DFT results

| Crystal | Symmetry | Case | Theory | Remark | Result |
|---|---|---|---|---|---|
| Zr4AuAs | P4/mcc | (101) surface, 8.4 Å film | DFT-LDA | doubtful: it includes the strain energy of another functional's geometry | surface energy 1.97 J/m2 |
| CoPdCuSn | P3m1 | - | HSE12s | - | density of states within about 0.4 eV of the Fermi level 0.404 states/eV per atom |
| FeSeO3F | P21/c | point defect S_{O} (site 1 of 3), sublattice concentration 1/24 | HSE06 hybrid DFT | not the ground state; doubtful: the cell isn't fully relaxed | calculated widest gap near the Fermi level 2.596 eV; calculated gap between filled and empty levels 2.596 eV; net spin moment of the cell 40 μB; largest spin moment on one atom 4.188 μB |
| MnNi3 | I4/mmm | (100) surface, 7.0 Å thick film | DFT (PBEsol) | - | mean distance to the nearest neighbour 2.424 Å; distance between the film's outermost nuclei 5.502 Å; shortest distance between two atoms 2.389 Å |
| LaPtGeSi | P21/m | point defect Pb_{Ge}, sublattice concentration 1/8 | MVS | - | density of states within about 0.4 eV of the Fermi level 0.334 states/eV per atom |
| In4Bi | C2/m | (001) surface, 11.0 Å thick film | DFT (PBEsol) | - | density of states within about 0.2 eV of the Fermi level 0.564 states/eV per atom |
| Ti2NbMoSe8 | P1 | point defect Sb_{Se} (site 1 of 4), sublattice concentration 1/32 | PET-OMAD-S (machine-learned potential) | doubtful: it includes the strain energy of another functional's geometry | substitution energy 1.51 eV |
| PdGaAl | I4mm | - | HSE06 hybrid DFT | - | density of states within about 0.2 eV of the Fermi level 0.191 states/eV per atom; mean Fermi velocity 12.55 10⁵ m/s |
| W2RuNi | - | (100) film, about 8 Å thick ({110} on the underlying tetragonal axes), with Co for the outermost Ni | DFT (PBEsol) | - | calculated band gap 0.00 eV |
| InB3N4 | P3m1 | (11-20) surface, 6.9 Å film | r2SCAN+SOC | - | ionization energy 5.02 eV |
| hexagonal ZnSe | - | point defect Ag_{Zn}, sublattice concentration 1/18 | r2SCAN meta-GGA | - | substitution energy 2.21 eV |
| HfNbMnCo | F-43m | - | optB88-vdW | doubtful: it includes the strain energy of another functional's geometry | formation energy -0.22 eV/atom |
| Rh2O3(II)-type Al2O3 | - | point defect Ni_{Al}, sublattice concentration 1/16 | r2SCAN+rVV10 | - | substitution energy 5.82 eV |
| γ-MnO2 | C2/m | (001) surface, 10.5 Å thick film | r2SCAN+rVV10 | not the ground state | ionization energy 7.34 eV |
| IrB2 | Pmmn | (100) surface, 6.3 Å thick film | HSE06 hybrid DFT | doubtful: it includes the strain energy of another functional's geometry | surface energy 1.93 J/m2 |
| langasite-type Ba3Ga3Si2TaO14 | - | point defect Ge_{Ga}, sublattice concentration 1/6 | r2SCAN+D3(BJ) | - | calculated widest gap near the Fermi level 2.794 eV; calculated gap between filled and empty levels 0.791 eV |